Simulation summary

r2SCAN meta-GGA gives polar orthorhombic (Pca21) ZrO2 with Zn on 3.12% of the cation sites and Mo on 3.12% of the cation sites (stress-free, one quasi-random Zr30ZnMoO64 cell, uniform polarization reversal with the polar and spacer layers swapping roles) (remark: the same calculation in r2SCAN+rVV10 missed its lab check; another path to the same state is lower; real films switch at far lower fields) an intrinsic coercive field from the maximum slope of the switching path, forward of 9.6 MV/cm and an intrinsic coercive field for backward switching, from the steepest slope of the energy path of 9.1 MV/cm.
r²SCAN+rVV10 gives Be-doped polar orthorhombic Hf0.5Zr0.5O2 (Pca2₁) with Be on 3.12% of cation sites and charge-compensating vacancies on 1.56% of O sites (0% biaxially strained (111) film, disorder represented by a single Zr16Hf15BeO63 SQS, concerted polarization flip along the tetragonal pathway) (remark: this method missed its lab check; the tetragonal structure is distorted; real films switch at far lower fields) an intrinsic coercive field from the maximum slope of the switching path, forward of 12.9 MV/cm and an intrinsic coercive field for backward switching, from the steepest slope of the energy path of 10.3 MV/cm.
r²SCAN+rVV10 predicts that wurtzite Al0.75Sc0.25N with Zn on 8.33% of the cation sites and Zr on 8.33% of the cation sites (stress-free, one quasi-random Al28Sc12Zr4Zn4N48 cell, uniform polarization reversal through the layered hexagonal structure) (remark: this method missed its lab check; real films switch at far lower fields) has an intrinsic coercive field from the maximum slope of the switching path, forward of 11.5 MV/cm and an intrinsic coercive field for backward switching, from the steepest slope of the energy path of 11.0 MV/cm.
r2SCAN meta-GGA predicts that polar orthorhombic (Pca21) HfO2 with Mg on 6.25% of the cation sites and Ta on 12.5% of the cation sites (stress-free, one quasi-random Hf26Ta4Mg2O64 cell, uniform polarization reversal with the polar and spacer layers swapping roles) (remark: the same calculation in r2SCAN+rVV10 missed its lab check; real films switch at far lower fields) has an intrinsic coercive field from the maximum slope of the switching path, forward of 12.8 MV/cm and an intrinsic coercive field for backward switching, from the steepest slope of the energy path of 21.2 MV/cm.